Q: What does r²SCAN+rVV10 give for one Nb atom on an ideal, vacancy-free GaSe ML membrane (freestanding) (at the first-order saddle point of the penetration path) (remark: the top is a crossing of two electronic states; the highest hop lies on one face, not in the crossing)?
A: The deformation energy of the sheet is 0.28 eV.

Task: estimate the r²SCAN+rVV10 result for one Cs atom on free-standing monolayer h-BN with a divacancy (at the transition state for passing through).
Answer: deformation energy of the sheet 3.57 eV

Task: estimate the r²SCAN+rVV10 result for Al adatom on freestanding pristine h-BN monolayer, biaxially stretched by 4% (at the first-order saddle point of the penetration path).
Answer: deformation energy of the sheet 9.78 eV

Q: What does r²SCAN+rVV10 give for isolated Co atom on a suspended pristine 1H-WS$_2$ monolayer (at the first-order saddle point of the penetration path)?
A: The deformation energy of the sheet is 3.41 eV.

Q: What does r²SCAN+rVV10 give for single Re atom on freestanding pristine monolayer 1T-PtSe$_2$ (at the first-order saddle point of the penetration path)?
A: The deformation energy of the sheet is 5.36 eV.

Task: estimate the rev-vdW-DF2 result for single Mo atom on freestanding 1H-TaS$_2$ monolayer with an S divacancy formed by removing the top and bottom S atoms of one column (at the first-order saddle point of the penetration path).
Answer: deformation energy of the sheet 2.52 eV

Task: estimate the r²SCAN+rVV10 result for single Y atom on defective monolayer h-BN (free-standing, 4-atom vacancy: one N and its three first neighbours) (at the first-order saddle point of the penetration path).
Answer: deformation energy of the sheet 1.00 eV

Task: estimate the r²SCAN+rVV10 result for one Ag adatom on a free-standing one-layer h-BN sheet with a single B vacancy whose 3 rim atoms are O in place of the host atoms (at the first-order saddle point of the penetration path).
Answer: deformation energy of the sheet 6.37 eV

Task: estimate the r²SCAN+rVV10 result for one Rh atom on free-standing monolayer 1H-WS2 with a vacancy of one W and three of its S neighbours (cut from the upper face) (at the transition state for passing through).
Answer: deformation energy of the sheet 1.54 eV

Task: estimate the r²SCAN+rVV10 result for one Hf atom on an ideal, vacancy-free InSe ML membrane (freestanding) (at the first-order saddle point of the penetration path).
Answer: deformation energy of the sheet 4.11 eV

Q: What does r²SCAN+rVV10 give for single Co atom on freestanding pristine monolayer 1T-ZrS$_2$ (at the first-order saddle point of the penetration path)?
A: The deformation energy of the sheet is 1.79 eV.

Task: estimate the r²SCAN+rVV10 result for single Sb atom on freestanding 1H-WSe$_2$ monolayer with two adjacent Se vacancies in the top Se layer (at the first-order saddle point of the penetration path).
Answer: deformation energy of the sheet 7.66 eV

Task: estimate the r²SCAN+rVV10 result for single Li atom on free-standing monolayer 1H-MoS$_2$ with a V_MoS3 vacancy complex (one Mo and three neighbouring S, cut from the upper face) (at the first-order saddle point of the penetration path).
Answer: deformation energy of the sheet 0.71 eV

Task: estimate the r²SCAN+rVV10 result for Fe single atom + V_S(top) + V_S(bottom), nearest pair, in free-standing 1T-SnS$_2$ monolayer (at the first-order saddle point of the penetration path).
Answer: deformation energy of the sheet 2.70 eV

Task: estimate the r²SCAN+rVV10 result for one Ir atom on free-standing pristine monolayer 1H-MoTe2 (at the transition state for passing through).
Answer: deformation energy of the sheet 2.37 eV

Q: What does r²SCAN+rVV10 give for one Mn atom on suspended single-layer 1H-WS$_2$ with two adjacent S2 double vacancies, each an empty column (at the first-order saddle point of the penetration path)?
A: The deformation energy of the sheet is 3.04 eV.